Computed values

formula & symmetry & functional & remark & highest Γ-point phonon frequency [cm^-1] \\
\hline
C6H14Fe2N4O4Te2 & P-1 & PET-OMat-S+D3(BJ) (machine-learned potential) & without LO-TO splitting & 3051 \\